Calculated properties

| formula | space group | case | method | remark | result |
|---|---|---|---|---|---|
| amorphous In-Ga-Zn-O (In:Ga:Zn = 5:1:3) | - | Zn atom (bonded to 4 O; 3.42 Å from the defect) at an O vacancy holding one H (charge +1; as H on metal; the missing O was bonded to 2 In, 1 Ga and 1 Zn; nearest metals Ga at 2.0 Å, In at 2.3 Å, In at 2.5 Å, Zn at 2.5 Å and In at 3.4 Å) | LAK on r2SCAN geometries | such values missed their lab check; a learned potential made the glass | ⁶⁷Zn quadrupolar coupling constant C_Q -16.7 MHz |
| bare Ru(0001) surface | - | reaction Hf(NMe2)4 → C8H23HfN4* + H* (by C-H scission; Hf(NMe2)4 = tetrakis(dimethylamido)hafnium) at a full inhibitor layer of benzenethiol (bound by PhSH → C6H5* + S* + ½ H2; 1.9 per nm²), less one molecule per cell,, 1.57 nm² cell, gas at 10 Pa | transition-state theory on rev-vdW-DF2//r2SCAN+rVV10 | not checked against measurements; with estimated vibrations | Arrhenius parameter Ea for the rate constant from the adsorbed state at 250 °C 0.48 eV; log10 k_fwd (k_fwd in s⁻¹, adsorbed reactant) at 250 °C 8.5; decadic logarithm of the reverse reaction rate constant, k in s⁻¹, at 250 °C 4.4; decadic logarithm of the reaction probability per incident molecule at 250 °C -1.5 |
| gas-phase dissociation SiF3(dmp)⁺ (rearranged) → SiF2(dmp) + F⁺ | - | dmp: 3-dimethylaminopropyl | ωB97M-V//ωB97X-D3(BJ) | not checked against measurements | energy change on dissociation at 0 K 16.43 eV |
| amorphous Si3N4 with 4.3 NH2 and 4.3 NH per nm² | - | reaction Mo(C6H6)2 → Mo(C6H6)* + C6H6, 1.16 nm² cell | HSE06-D3(BJ)//r2SCAN+rVV10 | r2SCAN+rVV10 missed its lab check on barriers; a lower path may exist; its edge-sharing tetrahedra may be unusually reactive; one patch of a glass that a learned potential made; the saddle may be that of another motion; the slab has a lower form | ETS − EIS, with the adsorbed state as initial state (IS) 2.01 eV |
| Ta | Im-3m | free-standing 1.52 nm diameter [100] nanowire, 33 atoms per repeat | RPBE on rescaled r2SCAN geometries | this method missed its lab check on elements' work functions | Φ 3.94 eV |
| gas-phase dissociative electron attachment e⁻ + CuMe2 → CuMe + CH3⁻ | - | - | CCSD(T)//ωB97X-D3(BJ) | not checked against measurements | thermochemical threshold Eth(0 K) 1.05 eV |
| substrate-free HfO2 film 5 cation layers thick, cut parallel to the (101) plane of the non-polar Pbcn crystal | - | indexed on a 4.9 × 5.7 × 5.2 Å cell, bare | LDA on r2SCAN+rVV10 geometries | not checked against measurements | specific surface energy (mean of both faces) 1.9 J/m²; energy difference E − Em (m: bulk monoclinic P21/c phase) 1133.3 meV per cation; E(parent bulk) − E(monoclinic P21/c bulk) 184.9 meV per cation; absolute vacuum-level difference between the two surfaces 0.00 eV |
| a-InGaZnO4 (cooling rate 3 K/ps) | - | O atom (bonded to 1 In, 1 Ga and 2 Zn; to 1 In, 2 Ga and 1 Zn without the defect; 3.66 Å from the defect) at interstitial H (charge -1; as a hydroxyl; nearest metals Ga at 2.4 Å, In at 2.5 Å, Zn at 2.6 Å, In at 2.6 Å and Ga at 3.5 Å) | r2SCAN | not checked against measurements; a learned potential made the glass; metals trap two of the electrons, and in HSE06 such forms are almost never as stable as charge +1; includes a lasting rearrangement of the glass; without the cell's charged background, about 0.2 eV higher per unit of positive charge; with the core hole its sign may differ | initial-state ΔBE(O 1s) vs. the O mean in the defect-free film 0.53 eV; O 1s binding energy shift in the initial-state approximation, relative to the same atom without the defect 0.73 eV |
| a free-standing (001) film of 6 cation layers cut from non-polar orthorhombic (Pbcn) Hf0.5Zr0.5O2 | - | indexed on a 5.0 × 5.7 × 5.2 Å cell, Hf and Zr in alternate planes, with 2 H2O taken up on each face per 28 Å² cell | PBEsol on r2SCAN+rVV10 geometries | not checked against measurements; sensitive to the arrangement of H | absolute vacuum-level difference between the two surfaces 0.01 eV |
| c-boron nitride | - | point defect Al_i | DD-RSH-CAM | a lower state may be missing; the guest may have taken a host atom's site; this method missed its lab check | (3+/+) transition level above the valence band 2.45 eV; (3+/+) transition level below the conduction band 4.09 eV; (+/0) donor level above the valence band 4.06 eV; (+/0) donor level below the conduction band 2.48 eV |
| gas-phase insertion Ni(tmeda)Cl2 + SiH2 → Ni(SiH2Cl)(tmeda)Cl | - | tmeda: tetramethylethylenediamine | collision theory for hard spheres 5 Å across | not checked against measurements; no saddle was found, and the real rate may be far lower; needs a change of spin, so may be far slower; may be far slower at low pressure | log₁₀ k∞ at 100 °C (upper limit, singlet PES, k∞ in cm³ molec⁻¹ s⁻¹) -9.4; log₁₀ k∞ at 200 °C (upper limit, singlet PES, k∞ in cm³ molec⁻¹ s⁻¹) -9.3; log₁₀ k∞ at 300 °C (upper limit, singlet PES, k∞ in cm³ molec⁻¹ s⁻¹) -9.3; log₁₀ k∞ at 400 °C (upper limit, singlet PES, k∞ in cm³ molec⁻¹ s⁻¹) -9.2 |
| Cu4Si4Zr3 | Immm | r2SCAN structure, axes a < b < c | r2SCAN + SOC + Boltzmann transport with a constant mean free path | the same calculation in r2SCAN missed its lab check | normal Hall coefficient at 295 K (low field along a, negative for n-type conduction) -1.47 ×10⁻¹⁰ m³/C; ordinary Hall coefficient for B ∥ b and ωcτ ≪ 1 at 295 K (RH < 0 for electrons) 3.35 ×10⁻¹⁰ m³/C; ordinary Hall coefficient R0 in the low-field limit (T = 295 K, H ∥ c, negative for electrons) 6.15 ×10⁻¹⁰ m³/C; direction-averaged initial slope dρ_H/dB of the ordinary Hall resistivity at 295 K (negative if electron-like) 2.68 ×10⁻¹⁰ m³/C |